Computed values

YScTi2V2Ir4 (C222)
functional: DFT (r2SCAN)
mean distance from Sc to its 16 nearest neighbours: 3.272 Å